Simulation summary

Within MACE-MPA-0 (machine-learned potential), Sc8SnSiGe2S4 (space group C2/m) is found to have a modulus of rigidity (Hill average) of 39.05 GPa, a VRH Young's modulus of 99.60 GPa, a highest phonon frequency at q = 0 for the cell used in the calculation of 323.9 cm^-1, an energy of mixing ΔE_mix (reference states: Sc4SnGeS2 and Sc4SiGeS2, both in space group P2/m) of 11.21 meV atom⁻¹, a VRH Poisson's ratio of 0.275 and a polycrystalline longitudinal sound velocity of 5.529 km s⁻¹. Within PET-OMat-S (machine-learned potential), Ti8Fe6IrRh (space group I4/mmm) is found to have a modulus of rigidity (Hill average) of 70.41 GPa, a VRH Young's modulus of 187.0 GPa, a highest phonon frequency at q = 0 for the cell used in the calculation of 337.5 cm^-1, an energy of mixing ΔE_mix (reference states: Ti4Fe3Rh and Ti4Fe3Ir, both in space group P4/mmm) of -2.512 meV atom⁻¹, a VRH Poisson's ratio of 0.328 and a polycrystalline longitudinal sound velocity of 5.938 km s⁻¹. Within r2SCAN+D3(BJ), γ-H4NBr (space group P4/nmm) is found to have a modulus of rigidity (Hill average) of 11.53 GPa, a VRH Young's modulus of 28.49 GPa, a single-crystal elastic constant C11 of 34.26 GPa, a single-crystal elastic constant C12 of 15.02 GPa, a single-crystal elastic constant C13 of 8.25 GPa and a single-crystal elastic constant C33 of 31.48 GPa. PdNi2Sn4 (space group R-3m) was studied in MACE-MPA-0 (machine-learned potential), where its modulus of rigidity (Hill average) equals 36.61 GPa, its VRH Young's modulus equals 96.42 GPa, its single-crystal elastic constant C11 equals 130.1 GPa, its single-crystal elastic constant C12 equals 69.67 GPa, its single-crystal elastic constant C13 equals 63.11 GPa and its single-crystal elastic constant C33 equals 137.6 GPa.